First-principles data

Rh substituting for one Ir atom at a depth of 4.4 Å in Al/Ir-terminated IrAl(110); RPBE on rescaled rev-vdW-DF2 geometries (remark: the same calculation in rev-vdW-DF2 missed its lab check on pure metals); ΔE_sub (Rh from Rh(s), Ir to Ir(s)) -0.25 eV
argutite (GeO₂), N on the O site, overall spin moment 0 μB when the defect charge is +3, 1 μB when it is +2; HISS (remark: it has rearranged away from the named sites; one charge is never the lowest (negative U); the same atoms are lower as another defect; this method missed its lab check); (2+/3+) level relative to the valence band maximum 1.30 eV; (2+/3+) level's depth below the conduction band minimum 3.74 eV
B1 MgO, N on the O site complexed with Al on the Mg site, charge +1, spin 1/2, about C2v symmetry, nucleus: Mg with 5 O at 2.05 to 2.13 Å and 1 N at 2.16 Å, 2.16 Å from the atom with the most spin, mean of 4 alike; PBEsol on HSE06 geometries (remark: the isotropic part lacks core polarization); ²⁵Mg isotropic hyperfine coupling constant -0.02 MHz; ²⁵Mg axial hyperfine parameter b (A∥ = a + 2b) -0.87 MHz
amorphous In₂O₃ with an amorphous HfO₂ overlayer, O vacancy with added N (charge -1; at the interface; nearest its centre are N at 0.0 Å, Hf at 2.1 Å and Hf at 2.1 Å) in a stack; PBEsol on HSE06 geometries (remark: atoms' shifts narrowly missed their lab check; one small model of the interface); defect-induced initial-state Hf 4f binding-energy shift for one atom 2.1 Å from the defect center (lower-valued of 2 site types at that distance) -0.48 eV; initial-state Hf 4f BE shift due to the defect for the atom with the higher of 2 distinct values 2.1 Å from its center -0.42 eV; change in initial-state In 3d binding energy caused by the defect at one atom 2.2 Å from its centre -0.31 eV; change in initial-state Hf 4f binding energy caused by the defect at one atom 2.2 Å from its centre -0.35 eV; change in initial-state O 1s binding energy caused by the defect at one atom 2.6 Å from its centre -0.25 eV; change in initial-state O 1s binding energy caused by the defect at one atom 2.7 Å from its centre -0.38 eV
AlTiN₂ (space group #141), Fe diffusion by exchange with a vacancy, atomically ordered alloy, impurity substituting for nitrogen and paired with a vacant nitrogen site; r2SCAN; q_Bader(Fe) at the transition state -1.57 e; magnetic moment of Fe at the transition state 0.02 μB; defect relaxation volume in the saddle-point configuration 15.1 Å3; minimum Fe-N distance at the transition state 1.86 Å; minimum Fe-Ti distance at the transition state 2.05 Å; minimum Fe-Al distance at the transition state 2.22 Å
β-Si3N4(0001) with 6.0 NH2 and 6.0 NH per nm², band of the scissor of NH2 bonded to Si (5 modes per cell) at the reacting site before the step N-H* + Hf(NEtMe)4 → N-Hf(NEtMe)3* + HNEtMe, 1.5 nm² cell; PBEsol (remark: not checked against measurements; rough, from few k-points); IIR per cell (in-plane, x + y) 42 km/mol
indium gallium oxide (amorphous, 1 In per 2 Ga), O atom (neighbours Ga at 1.81 Å (which has 4 O), Ga at 1.83 Å (4 O), Ga at 2.04 Å (4 O); 2.42 Å from the defect) at an O vacancy holding two H (charge 0; as two H on metals; the missing O was bonded to 1 In and 2 Ga; nearest metals Ga at 2.0 Å, Ga at 2.2 Å, In at 2.3 Å, Ga at 2.8 Å and Ga at 3.5 Å); LAK on r2SCAN geometries (remark: such values missed their lab check; a learned potential made the glass); ¹⁷O quadrupolar coupling constant C_Q 5.61 MHz; asymmetry ηQ of the quadrupole coupling tensor 0.64
bare α-Al2O3(0001), surface Al atom (bonded to 3 O, and to Se of the adsorbate; 0.3 Å above the adsorbate-free surface's top heavy atom) beside intact adsorbed H2Se, coverage 0.73 per nm²; HSE06 ΔSCF on r2SCAN+rVV10 geometries (remark: its lab check passed, but had no case like this; at best metastable, as a reacted form is lower); ΔBE(Al 2p3/2) vs. the substrate peak -0.08 eV
galena (PbS) (space group Fm-3m), interstitial F, in the growth that favours it most, with chemical potentials relative to the elements of -3.22 eV for F; r2SCAN+rVV10 with HSE06 band edges + a hydrogenic model with r2SCAN's band mass (remark: a lower state may be missing; not checked against measurements); defect formation energy of the 0 charge state for EF at the valence band edge 0.91 eV
gaseous TiO(OH), name: hydroxooxotitanium; binary-encounter-Bethe (BEB) theory on G0W0 levels//ωB97X-D3(BJ) (remark: not checked against measurements); maximum total electron-impact ionization cross section 8.33 Å²; electron energy at the ionization cross section maximum 86 eV
rutile TiO₂, clean (110) surface, ordered monolayer of the carboxylic acid C13H10O2 (R-COOH → RCOO* + H*, R = biphenyl-4-yl, H* on a surface anion), Γ = 3.49 molecules nm⁻², 2/cell; rev-vdW-DF2 (remark: not checked against measurements; sensitive to the slab's thickness); ΔE_rxn per molecule (vs uncoated surface + gas, negative if favourable) -2.13 eV; areal reaction energy ΔE/A (uncoated surface and gas as reference, ΔE < 0 favorable) -7.4 eV/nm²
wurtzite GaN (space group P63mc), Cd on Ga's site next to Mn on Ga's site, charge +1, spin 1, about Cs symmetry, nucleus: Ga with 4 N at 1.93 to 2.04 Å, 3.18 Å from the atom with the most spin; PBEsol on HSE06 geometries; ⁶⁹Ga quadrupolar coupling constant CQ 24.3 MHz; integrated spin magnetization in the atom's Voronoi volume 0.008 electrons
gallium zinc oxide (amorphous, 5 Ga per 1 Zn), 18 O atoms (those within 4 Å of the defect) at an O vacancy holding two H (charge 0; as two H on metals; the missing O was bonded to 3 Ga; nearest metals Ga at 1.7 Å, Ga at 1.9 Å, Ga at 2.0 Å, Ga at 3.2 Å and Zn at 3.2 Å); r2SCAN (remark: not checked against measurements; a learned potential made the glass; includes a lasting rearrangement of the glass); average initial-state O 1s BE shift vs. the same atoms in the defect-free cell 0.00 eV
SiO₂(101) (α-cristobalite, 4.9 Cl/nm²), etch step (*O)3SiCl + HF(g) + H2O(g) → (*O)2SiClF + *OH + H2O(g) (HF breaking the Si-O back bond, with H2O as the proton's relay), 1.63 nm² supercell; HSE06-D3(BJ)//r2SCAN+rVV10 (remark: not checked against measurements; the product is barely a minimum); adsorbed product complex energy with respect to the isolated reactants 0.30 eV
gallium zinc oxide (amorphous, 1 Ga per 2 Zn), O atom (bonded to 3 Zn; 3.96 Å from the defect) at interstitial H (charge -1; as a hydroxyl; nearest metals Ga at 2.4 Å, Zn at 2.5 Å, Zn at 2.5 Å, Zn at 2.7 Å and Zn at 2.7 Å); r2SCAN (remark: such values missed their lab check; a learned potential made the glass; metals trap two of the electrons, and in HSE06 such forms are almost never as stable as charge +1; includes a lasting rearrangement of the glass); ¹⁷O quadrupolar coupling constant C_Q 4.64 MHz; asymmetry ηQ of the quadrupole coupling tensor 0.19
aminated monoclinic HfO2(001), with 3.8 bridging NH2 and 3.8 bridging OH per nm², C atom (in C7H5CoO2; bonded to O and Co) of reacted CoCp(CO)2 (turned into C7H7CoNO2 (with NH2 from the slab, on Hf)), coverage 0.95 per nm²; HSE06 ΔSCF on r2SCAN+rVV10 geometries (remark: its lab check passed, but had no case like this; the surface is metastable, as it has a lower form; other products may be lower; less sure, as electrons probably drifted into a level that the hole pulls down); C 1s core ionization energy (relative to the vacuum level of the surface with no adsorbate, calibrated using one experimental peak) 290.98 eV
aqueous oxidation of the Si-Si bond of SiH(OH)-SiH2 in the ring SiH(OH)(SiH2)5 (a cluster model of amorphous silicon) by peracetic acid, 3 extra explicit H2O, [etchant] = 1 M, multistep oxidation pathway; ωB97M-V/SMD//B3LYP-D4 (remark: this method missed its lab check; in ωB97M-V/SMD it lies below a neighboring minimum, so is no barrier from that side); ΔG(separated reactants → TS1) for Si-O formation with 2 H transfers at 25 °C 62.7 kJ/mol
the reaction Rh(MeCp)(chd)* → Rh(MeCp)* + chd* on Rh(111) precovered with 5.7 NH per nm², 1.57 nm² cell, chd: 1,3-cyclohexadiene; harmonic transition-state theory on optB88-vdW//rev-vdW-DF2 (remark: the same calculation in rev-vdW-DF2 missed its lab check on clean surfaces' barriers; DFT didn't follow the whole path; may be too fast, as any rise to the separated fragments isn't counted); log10 of the forward rate coefficient in s⁻¹ at 200 °C -0.7; log10 of the forward rate coefficient in s⁻¹ at 300 °C 1.8; log10 of the forward rate coefficient in s⁻¹ at 400 °C 3.5; log10 γ (reaction probability per gas-phase collision with the surface, no blocking by the layer, 300 °C) -7.0
InAlP₂:S (space group P-4m2) with S substituting 3.12% of P, [S_P] = 6.8×10²⁰ cm⁻³, ordered alloy supercell, periodic charge-neutral doping, pristine r2SCAN lattice constants, SOC not included; TASK on r2SCAN geometries (remark: not checked against measurements); cell volume times rms matrix element of the dopant potential between conduction states separated by 1.11 Å⁻¹ and lying 0.14 eV from the band edge 71 eV Å³
β-ZrF4(-111), top Zr atom (originally bonded to 6 F) carrying 2 H (the surface has 2 F fewer), 1.80 nm² cell; r2SCAN+rVV10; atomic charge of Zr from Bader analysis 2.63 e; total Bader charge of the ligands -0.97 e; outward displacement of the Zr atom -0.13 Å; shortest bond distance from the Zr atom to the surface 2.03 Å; CN of Zr to the surface (remaining bonds, excluding ligands) 3
Cu_Al substitutional defect at the coincidence interface between RuAl(110) and O-terminated SiO₂(0001) (α-quartz), 1 solute per 1.26 nm², 10:6 surface unit cell match, twist angle 0°, SiO₂ strain 1.1% and -1%; PBEsol (remark: not checked against measurements; an idealized interface, with no sites tried inside the SiO2; the partner has distorted; the interface was relaxed in a higher electronic state); min E_seg vs. substitutional solute in bulk RuAl (E_seg < 0: segregation favored) -0.55 eV
rutile SnO₂, clean (110) surface, ordered monolayer of the sulfonic acid C6H6O3S (R-SO3H → RSO3* + H*, R = phenyl, H* on a surface anion), Γ = 2.33 molecules nm⁻², 1/cell; BEEF-vdW on rev-vdW-DF2 geometries (remark: not checked against measurements; sensitive to the slab's thickness); ΔE_rxn per molecule (vs uncoated surface + gas, negative if favourable) -2.78 eV
indium zinc oxide (amorphous, 2 In per 1 Zn), In atom (bonded to 6 O; 3.01 Å from the defect) at an O vacancy with one H 3.1 Å away (charge -1; as H on metal; the missing O was bonded to 3 In; the metals nearest to the vacant site are In at 1.5 Å, In at 2.1 Å, In at 2.4 Å, Zn at 2.4 Å and In at 3.6 Å); r2SCAN (remark: such values missed their lab check, which had only other elements; a learned potential made the glass; it may ionize in a larger cell; metals trap two of the electrons, and in HSE06 such forms are almost never as stable as charge +1; includes a lasting rearrangement of the glass); quadrupole coupling constant C_Q of ¹¹⁵In 131 MHz; asymmetry ηQ of the quadrupole coupling tensor 0.65
Al₇BN₈ (space group #8), Ag on the Al site, atomically ordered alloy, substitution at the 4b Wyckoff site, 4 neighbouring N atoms, average site–N distance 1.90 Å; HSE06; emission linewidth at 300 K for electron capture by the -1 charge state 0.55 eV
single Pd adatom at a close-packed step on vicinal Ta(110); RPBE (remark: the same calculation in r2SCAN+rVV10 missed its lab check on metal adatoms); adsorption energy of the adatom attached to the step from the lower terrace, free-atom reference (negative = bound) -4.612 eV
gaseous RuO(SiCl3)F3; ωB97X-D3(BJ) (remark: a species has a lower, rearranged form); dipole moment 3.26 D
Ni₃Si (space group #221), Re diffusion by exchange with a vacancy, Ni-site substitutional–vacancy pair, vacancy also on the Ni site; r2SCAN (remark: this method missed its lab check); diffusion activation energy at constant vacancy concentration 1.01 eV
wurtzite Al₀.₆₇Sc₀.₃₃N(0001) film sandwiched between two Mo(110) electrodes under short-circuit boundary conditions, 8 cation planes thick, ordered alloy with zigzag chains of the rarer cation, bcc Mo strained to fit the film, single domain, with Mg in place of all the outermost cations at its top interface, polarized toward the top interface; r2SCAN+rVV10 (remark: not checked against measurements); average out-of-plane polar off-centering of cations relative to anions in the bulk 0.50 Å
intermediate of the gas-phase protolysis Pt(CH3)2(cod) + PH3 → Pt(CH3)(PH2)(cod) + CH4, singlet, whose only reacting bonds are the old Pt-C and the new Pt-P; cod: 1,5-cyclooctadiene; r2SCAN-D4//ωB97X-D3(BJ) (remark: not checked against measurements); ΔH(298 K) relative to separated reactants 43.7 kJ/mol
clean NiAl(110) surface, surface Al atom (bonded to 6 Ni and 2 Al, and to O of the adsorbate; 0.2 Å above the adsorbate-free surface's top heavy atom) beside intact adsorbed WOCl4, areal coverage of 1.08 per square nanometer; PBEsol ΔSCF on r2SCAN+rVV10 geometries (remark: its lab check passed, but had no case like this; partly dissociated, with a bond stretched by over 18%; its calibration, in a metal, may not carry over); Al 2p3/2 binding energy (referenced to the Fermi level, calibrated to one measured line) 72.89 eV
bare β-Ga2O3(010), Cl atom (in Cl4Ta; bonded to Ta, and to Ga of the surface; Cl-Ta 2.40 Å, Cl-surface Ga 2.36 Å; one of 2 alike) of reacted TaCl5 (split into Cl4Ta (on Ga and O) and Cl (on Ga)), coverage 0.73 per nm²; PBEsol ΔSCF on r2SCAN+rVV10 geometries (remark: its lab check passed, but had no case like this; the surface is metastable, as it has a lower form; other products may be lower); Cl 2p3/2 core ionization energy (relative to the vacuum level of the surface with no adsorbate, calibrated using one experimental peak) 205.47 eV
an As vacancy near the interface of pseudomorphic In0.5Al0.5As on In0.5Ga0.5As(001), 3.7 Å into the In0.5Ga0.5As from interface 1, at a site bonded to 2 Ga + 2 In; TASK (remark: one site in one model; shallow levels aren't counted); stable charge state at the VBM of In₀.₅Ga₀.₅As 1 e; stable charge state at the CBM of In₀.₅Ga₀.₅As -1 e